Crystal	Space group	Functional	Remark	Lowest optical phonon at the zone centre (negative if imaginary) [cm⁻¹]
ScZrGe4	Amm2	PET-MAD-S 1.6 (machine-learned potential)	-	95.70
Ba2CdAsBi	Cmc21	PBEsol	-	34.94
In4GeS3	Pmmn	PBEsol	-	16.97
TiV3	P4/nmm	PBEsol	-	39.27
Ta4WMo	P4/mmm	PET-MAD-S 1.6 (machine-learned potential)	-	69.23
SrCa8Bi6	R-3	PET-OMAD-S (machine-learned potential)	-	39.74
SnZnSe2	P63mc	SevenNet-l3i5+D3(BJ) (machine-learned potential)	-	15.87
TiCuAl	P-6m2	EAM (force field)	doubtful: it relaxed to a cell whose proportions differ from the given one's by over 8%	-59.59